1. clean TiN(100), H2 adsorbed on a full inhibitor layer of 1,2,4-triazole (bound by triazole → C2H2N3* + ½ H2; 5.6 per nm²), 1.78 nm² cell: r2SCAN+rVV10 shortest hydrogen–nitrogen distance, from the molecule to the surface 2.80 Å, Q_Bader(adsorbate) 0.00 e
2. amorphous HfO2 with 6.7 F per nm², reaction Ru(tmm)(CO)3 → Ru(tmm)(CO)2* + CO (Ru(tmm)(CO)3 = tricarbonyl(trimethylenemethane)ruthenium) at a full inhibitor layer of aniline (bound by aniline → aniline*; 3.3 per nm²), less one molecule per cell,, 1.19 nm² cell, gas at 10 Pa: transition-state theory on optB88-vdW//r2SCAN+rVV10 (remark: not checked against measurements; one patch of a glass that a learned potential made; the slab has a lower form; with estimated vibrations) Arrhenius activation energy at 250 °C, relative to the adsorbed state 1.91 eV, log k (base 10, k in s⁻¹) for the surface reaction from the adsorbed state at 250 °C -5.7, log10(k_rev/s⁻¹) at 250 °C 9.8, log10[k_des(product) (s⁻¹)] at 250 °C 13.0, log10 of the reaction probability at 250 °C -15.2
3. a-SiO2 slab with 4.1 surface OH per nm², reaction Co(CO)3(NO) → Co(CO)2(NO)* + CO at a full inhibitor layer of (dimethylamino)trimethylsilane (bound by SiMe3(NMe2) + H* → SiC3H9* + C2H7N; 2.8 per nm²), 1.45 nm² cell, gas at 10 Pa: transition-state theory on HSE06-D3(BJ)//r2SCAN+rVV10 (remark: not checked against measurements; its electronic state is in doubt; one patch of a glass that a learned potential made; the slab has a lower form; with estimated vibrations) Arrhenius activation energy at 250 °C, relative to the adsorbed state 1.40 eV, log k (base 10, k in s⁻¹) for the surface reaction from the adsorbed state at 250 °C 0.1, log10(k_rev/s⁻¹) at 250 °C 11.6, log10 of the reaction probability at 250 °C -13.2
4. clean Cu(111), reaction HfCl4 → HfCl3* + Cl* at a full inhibitor layer of thiophene (bound by thiophene → C4H3S* + ½ H2; 4.7 per nm²), less one molecule per cell,, 1.48 nm² cell: r2SCAN+rVV10 (remark: not checked against measurements; the inhibitors move aside, over an unknown barrier) reaction energy from the separated reactants to the adsorbed products -0.48 eV
5. clean Ru(0001), reaction Ru(acac)3 → Ru(acac)2* + acac* (Ru(acac)3 = tris(acetylacetonato)ruthenium) at a full inhibitor layer of (dimethylamino)trimethylsilane (bound by SiMe3(NMe2) → SiC5H14N* + ½ H2; 1.9 per nm²), less one molecule per cell,, 1.57 nm² cell, gas at 10 Pa: transition-state theory on rev-vdW-DF2//r2SCAN+rVV10 (remark: not checked against measurements; with estimated vibrations) Arrhenius activation energy at 250 °C, relative to the adsorbed state 0.50 eV, log k (base 10, k in s⁻¹) for the surface reaction from the adsorbed state at 250 °C 8.3, log10(k_rev/s⁻¹) at 250 °C -1.3, log10(r_fwd / s⁻¹) per site at 250 °C, reverse reaction neglected -2.8
6. W(110) with a (2×1) overlayer of 0.5 ML O in threefold hollow sites, reaction Ru(tmm)(CO)3 → Ru(tmm)(CO)2* + CO* (Ru(tmm)(CO)3 = tricarbonyl(trimethylenemethane)ruthenium), 1.13 nm² cell: rev-vdW-DF2//r2SCAN+rVV10 (remark: not checked against measurements) reaction energy from the separated reactants to the adsorbed products -1.03 eV